When Rb₂CuTaS₄ [No. 70] (temperature: 300, bands: hse06, carriers: holes, doping: 19) is calculated with r2SCAN's bands fitted to HSE06's (with spin-orbit coupling), the band gap of the bands used, in HSE06 with spin-orbit coupling is 3.01 eV.